DFT results

CaHfCo5Ni5 in No. 35 by PBE (remark: doubtful: it includes the strain energy of another functional's geometry) => formation energy -0.01 eV atom⁻¹